First-principles data

[HSE06-D3(BJ)//r²SCAN+rVV10] amorphous HfO2 with 6.7 OH per 100 Å² of surface, (cyclopentadienyl)tris(dimethylamido)hafnium adsorbed on a full inhibitor layer of butyl(dimethylamino)dimethylsilane (bound by SiMe2(nBu)(NMe2) + H* → SiC6H15* + C2H7N; 2.5 per nm²), less one molecule per cell,, 1.19 nm² of surface per supercell (remark: not checked against measurements; one patch of a glass that a learned potential made): molecular adsorption energy (negative if bound) = -1.03 eV
[HSE06-D3(BJ)//r²SCAN+rVV10] amorphous SiO2 with 4.1×10¹⁴ OH/cm², reaction O-H* + Si(nPr)(OMe)3 → O-Si(nPr)(OMe)2* + MeOH (first ligand exchange), slab model with a 1.45 nm² lateral cell (remark: r2SCAN+rVV10 missed its lab check on barriers; one patch of a glass that a learned potential made): activation barrier (from the adsorbed state) = 1.57 eV, transition-state energy (relative to the separated reactants) = 0.02 eV, reverse barrier (from the adsorbed products) = 1.56 eV, overall barrier (largest rise from any state to a later one, desorption included) = 1.57 eV
[PBEsol] otherwise H-covered Si(001)-2×1, band of the rock of AsH2 bonded to Ge (one mode per cell) at the reacting site after the step AsH3(g) → AsH2* + H* (at the two atoms of one dimer (bare Ge and bare Ge)), 2.4 nm² cell (remark: the product may have lower forms): harmonic wavenumber = 591 cm-1
[r2SCAN] amorphous InGaZnO4, O atom (bonded to 2 In, 1 Ga and 1 Zn; 2.79 Å from the defect) at an O vacancy (charge 0; the missing O was bonded to 1 In and 2 Zn; nearest metals Zn at 1.9 Å, In at 1.9 Å, Zn at 2.3 Å, Ga at 2.8 Å and Ga at 3.0 Å) (remark: not checked against measurements; a learned potential made the glass; with the core hole its sign may differ): initial-state O 1s binding-energy shift (relative to its element's mean in the defect-free film) = 0.23 eV, initial-state O 1s binding-energy shift (relative to the same atom without the defect) = -0.17 eV
[r²SCAN+rVV10] initially unpassivated copper (111) surface with sulfur adsorbed to an areal density of 6.1 atoms/nm², reaction S(g) → S(surface), periodic surface cell, 0.66 nm² in area (remark: this method missed its lab check): mean reaction energy (from zero up to this coverage) = -4.62 eV
[r²SCAN-D4//PBE0-D3(BJ)] the gas-phase reaction HfF4(PMe3) → HfF4 + PMe3 (remark: not checked against measurements): bond dissociation enthalpy at 298 K = 87.0 kJ/mol
[B2GP-PLYP-D3(BJ)//ωB97X-D3(BJ)] reaction CF3SO3H(g) + e⁻ → CF3SO2(g) + OH⁻(g), parent molecule: trifluoromethanesulfonic acid (remark: not checked against measurements): thermochemical threshold energy at 0 K = 1.90 eV
[HSE06] monoclinic ZrO2 [P21/c], Os on Zr's site, net spin 1 μB at charge +3 and 2 μB at charge +2 (remark: such values missed their lab check): emission width at 0 K (electron capture at charge +3) = 0.52 eV
[PBEsol on r²SCAN geometries] bare Ru(0001), one impact of a neutral 25 eV H atom, incident along the normal, aimed at a point 0.1 Å from the highest Ru atom, on a line that passes 0.10 Å from Ru at the top and 1.48 Å from Ru 2.0 Å below the top, slab at 0 K, at the moment of the greatest force on the projectile (remark: not checked against measurements; the pseudopotentials make the closest collision's repulsion too high; one trajectory, not a mean; leaves out the loss to the electrons, which may be larger): potential energy (relative to the slab at rest and the projectile far away) = 24.74 eV
[HSE06 ΔSCF on r²SCAN+rVV10 geometries] hydroxylated α-Al2O3(0001) (15.3 bridging OH/nm²), surface O atom (bonded to H and 2 Al, and to Ge of the adsorbate; donating 2 H bonds to O; 0.1 Å above the adsorbate-free surface's top heavy atom) beside intact adsorbed GeH2, θ = 0.73 nm⁻² (remark: its lab check passed, but had no case like this): core-level O 1s binding energy (from the vacuum level of the adsorbate-free surface, calibrated to one measured line) = 536.20 eV, core-level O 1s binding-energy shift (relative to the substrate's own line) = 2.04 eV
[harmonic transition-state theory on optB88-vdW//rev-vdW-DF2] dissociation of adsorbed cyclo[C(CH2CH3)(SiH3)CHCHCHCH] into adsorbed EtCp and SiH3 on the Si-terminated (111) surface of CoSi2 (remark: the same calculation in rev-vdW-DF2 missed its lab check on barriers): log10 of the forward rate constant in s⁻¹ (200 °C) = 3.8, log10 of the forward rate constant in s⁻¹ (300 °C) = 5.3, log10 of the forward rate constant in s⁻¹ (400 °C) = 6.3, log10 of the backward rate constant in s⁻¹ (300 °C, per site at unit coverages) = -2.2, log10 of the reaction probability per collision from the gas (300 °C) = -6.0
[r2SCAN] V_O defect in the interface region of Al2O3 on Al0.25Ga0.75N(0001), 1.1 Å deep in a-Al2O3 on N-face Al0.25Ga0.75N (000-1), interface 2, 3 Al neighbours (remark: one site in one model; the defect moves or rebonds away from this site; not converged with the cell's size; the same calculation in HSE06 missed its lab check): effective correlation energy U (charge -1) = 0.40 eV